DFT results

| Crystal | Space group | Functional | Bulk modulus B [GPa] |
|---|---|---|---|
| CaAg2O4 | I41/a | r2SCAN meta-GGA | 111 |
| CaYPd6B | F-43m | r2SCAN meta-GGA | 139 |
| Mg4Sc2Zr3N9 | Immm | r2SCAN meta-GGA | 196 |
| Sr3BO3P | P63/mmc | r2SCAN meta-GGA | 61 |
| Hf4TaMo7 | R-3m | r2SCAN meta-GGA | 201 |
| Hf8AgYCa2Ba4O24 | Pm | r2SCAN meta-GGA | 163 |
| CoOCl | Pmmn | r2SCAN+U+rVV10 | 47 |
| ordered Mn2Ga0.5Al2.5 | C2/m | r2SCAN meta-GGA | 92 |
| potassium cobalt arsenide KCo2As2 | I4/mmm | r2SCAN meta-GGA | 53 |
| cobalt iron technetium oxide CoFe2TcO6 | R3 | r2SCAN+U | 211 |
| niobium cobalt boride NbCoB4 | Cmmm | DFT (PBEsol) | 292 |
| Al2Fe2As2O9 | Pbam | r2SCAN+U | 100 |